Computed values

Q: What does r2SCAN give for a neutral vacancy on the Ge sublattice (V_Ge) in YTiGe (yttrium titanium germanide) in I4/mmm, tetragonal (calculated in a cell of 30 atoms)?
A: The average outward movement of the atoms coordinating the defect site is 0.017 Å and the displacement d_max of the most displaced host atom is 0.043 Å.

Q: What does r2SCAN give for the (100) surface of Mo-Ru-Ni compound MoRu₂Ni in Imm2, orthorhombic (4.1 Å thick layer) (remark: doubtful)?
A: The density of states N(E) averaged over approximately E_F ± 0.2 eV is 1.173 states/eV per atom.

Task: estimate the PBEsol+D3(BJ) result for tricopper germanide in P6₃/mmc, hexagonal (remark: doubtful: it includes the strain energy of another functional's geometry).
Answer: heat of formation -0.05 eV atom⁻¹

Task: estimate the SevenNet-l3i5 (machine-learned potential) result for a Ga dopant on a Co site (Ga_Co) (next to 8 Fe and 4 Pt) in Fe-Co-Pt-Ni compound Fe₆Co₃Pt₄Ni₃ in Cmmm, orthorhombic (1/6 substitution).
Answer: ΔE_sub -0.69 eV

Q: What does LDA give for a Hg dopant on an In site (Hg_In) in InAl₆Sb₇ (indium aluminum antimonide) in R3m, rhombohedral (1/4 substitution) (remark: doubtful: it includes the strain energy of another functional's geometry)?
A: The ΔE_sub is 0.54 eV.

Task: estimate the r2SCAN result for a Fe dopant on a Mo site (Fe_Mo) in Ti-Mo-Ru-Co compound Ti₃MoRuCo in P4mm, tetragonal (1/4 substitution).
Answer: ΔE_sub -0.29 eV

Q: What does r2SCAN+SOC give for the (100) surface of PdPtGe in I-4m2 (6.0 Å film) (remark: doubtful: the k-mesh, or the interpolation on it, may be too coarse)?
A: The vacuum work function is 4.74 eV.

Task: estimate the r2SCAN-L result for Ca3PClI2 in P4/mmm.
Answer: electron effective mass m* 0.40 mₑ

Task: estimate the SOGGA result for neutral C in an interstitial position (Cᵢ) in Sc-Pd-In compound ScPd₂In₇ in I4/mmm, tetragonal (30-site supercell, all Δμ = 0 relative to the elemental phases) (remark: doubtful: it includes the strain energy of another functional's geometry).
Answer: ΔE_f 1.88 eV

Task: estimate the PET-MAD-S 1.6 (machine-learned potential) result for C₄Ge₄Si₃Sn₅ in Cm, monoclinic.
Answer: mean atomic volume 19.0 Å³ per atom

Q: What does r2SCAN give for a neutral vacancy on the Sc sublattice (V_Sc) (site 2 of 3) in Sc-Ru-Ga compound Sc₅Ru₄Ga in P4/mmm, tetragonal (calculated in a cell of 40 atoms)?
A: The average outward movement of the atoms coordinating the defect site is -0.051 Å and the displacement d_max of the most displaced host atom is 0.362 Å.

Task: estimate the LDA result for a (100) slab of Ru-Al compound RuAl₈ (approx. thickness: 13 Å, orientation: {110} (parent cubic basis), substitution: Ga for outermost Al).
Answer: vacuum work function 4.40 eV